{"formula": "MnO", "sg": "P4₂/mmc, #131", "xc": "WC", "net spin moment [μ_B/atom]": 1.80}
{"formula": "Mn4AlSnC2", "sg": "P-6m2", "case": "(11-20) surface, 7.3 Å film", "xc": "DFT-LDA", "remark": "not the ground state", "net spin moment [μ_B/atom]": 1.06}